First-principles data

I4/mcm CuAl2(110) on I4/mmm Ba2SnO4(001) / r²SCAN+rVV10 / shortest distance across 1.84 Å / interface dipole 3.36 eV
trigonal SiO2(01-11) with a Li(110) overlayer / r²SCAN+rVV10 / shortest distance across 1.80 Å
P21/m MoTe2(001) on C2/m In2Si2O7(010) / r²SCAN+rVV10 / shortest distance across 2.79 Å / interface dipole -0.86 eV
tetragonal HfO2(001) with a NiB(010) overlayer / r²SCAN+rVV10 / shortest distance across 1.98 Å / interface dipole 0.37 eV